{"compound": "Si nitride Si-N bond cleavage by HF2⁻ (Si(NH2)F2-NH2 cluster, aqueous phase)", "system": "plus 3 explicit H2O, etchant conc. 1 M, proceeding associatively", "method": "B3LYP-D4/C-PCM", "remark": "this method missed its lab check; ωB97M-V's Si-N barriers are far below those from measured etch rates", "Gibbs energy rise at 25 °C (between the two points that set ωB97M-V's barrier) [kJ/mol]": 39.5}
{"compound": "MoSi2", "space_group": "I4/mmm", "system": "P on Si's site", "method": "RPBE + defect scattering theory", "remark": "not checked against measurements; only the initial slope, as a whole at.% may add far less; may not be converged with the cell's size", "residual resistivity in the dilute limit (averaged over directions) [μΩ cm per at.%]": 11.2}
{"compound": "pair of neutral Cl and Rh atoms in vacuum", "system": "lowest-energy state found, separate α and β spatial orbitals", "method": "scalar-relativistic r2SCAN", "expectation value of S² (0.6 Å apart)": 0.00, "expectation value of S² (0.7 Å apart)": 0.00, "expectation value of S² (0.8 Å apart)": 0.00, "expectation value of S² (0.9 Å apart)": 0.00, "expectation value of S² (1 Å apart)": 2.01, "expectation value of S² (1.1 Å apart)": 2.01}
{"compound": "adsorbate-free Si(001)-(2×1) with one Sb atom immediately below the reaction site", "system": "reaction BH3(g) → BH2* + H* (dissociative adsorption) at the two atoms of one dimer (bare Si and bare Si), in-plane supercell area 2.36 nm²", "method": "RPBE//r2SCAN+rVV10", "remark": "r2SCAN+rVV10 missed its lab check on barriers; a barrierless path may exist", "activation barrier (from the adsorbed state) [eV]": 0.09, "transition-state energy (relative to the separated reactants) [eV]": -1.37, "reverse barrier [eV]": 0.03}
{"compound": "a-Al2O3 with a surface OH coverage of 7.2 per nm²", "system": "reaction [C6H5S]* + Mo(CO)6 → [C6H5S]Mo(CO)5* + CO at a full inhibitor layer of benzenethiol (bound by PhSH + OH* → C6H5S* + H2O; 2.7 per nm²), less one molecule per cell,, in-plane cell area 1.11 nm²", "method": "optB88-vdW//r2SCAN+rVV10", "remark": "not checked against measurements; one patch of a glass that a learned potential made; the slab has a lower form", "transition-state energy (relative to the separated reactants) [eV]": 0.16, "activation barrier (from the adsorbed state) [eV]": 0.98, "reaction energy (from the separated reactants to the adsorbed products) [eV]": -0.45, "reaction energy (from the separated reactants to the separated products) [eV]": -0.24}
{"compound": "ZrO2:Sr (6.25 cat%) in the monoclinic P21/c phase with compensating V_O on 3.12% of sites", "system": "+2% biaxial strain relative to the polar phase's (001) plane, lowest-energy orientation for this phase, one Zr30Sr2O62 SQS cell", "method": "HSE06 on r2SCAN+rVV10 geometries", "remark": "not checked against measurements; the monoclinic phase is strongly distorted", "calculated band gap (counting any defect levels) [eV]": 4.94}
{"compound": "amorphous gallium zinc oxide with an atomic Ga:Zn ratio of 5:1", "system": "Ga atom (bonded to 4 O; 3.75 Å from the defect) at an O vacancy holding two H (charge +2; as one H on metal and a hydroxyl; the missing O was bonded to 3 Ga; nearest metals Ga at 1.8 Å, Ga at 1.9 Å, Ga at 2.2 Å, Ga at 3.4 Å and Ga at 3.7 Å)", "method": "LAK on r2SCAN geometries", "remark": "such values missed their lab check; a learned potential made the glass", "quadrupole coupling C_Q of ⁷¹Ga [MHz]": -18.3}
{"compound": "Ta_5 on low-temperature (α) cristobalite SiO2(101), 4.9 F·nm⁻²", "system": "minimum-energy configuration found, non-reacted with the surface", "method": "r2SCAN+rVV10", "remark": "this method missed its lab check; rests on an intact structure that is metastable against reacting with the surface; the program warned about an electronic state", "binding energy per atom against isolated adatoms (positive if bound) [eV]": 4.68, "energy to detach one atom as an isolated adatom [eV]": 6.25, "energy per atom relative to the bulk metal [eV]": 3.40, "binding energy per atom against free atoms (positive if bound) [eV]": 4.91, "energy to split into adsorbed clusters of 3 and 2 atoms [eV]": 6.69}